- ordered TlBr0.6I0.4 [C2/m, no. 12]: r2SCAN meta-GGA lattice constant a 17.25 Å, lattice parameter b 4.713 Å, c 12.22 Å
- Y2Ni4CuAs3 [P-4m2], neutral As vacancy (4-fold site), 30-atom cell: DFT-LDA (remark: doubtful: the average over energy may be far from the value at the Fermi level itself, and can even change the other way) DOS near E_F (about ±0.4 eV) 0.675 states/eV per atom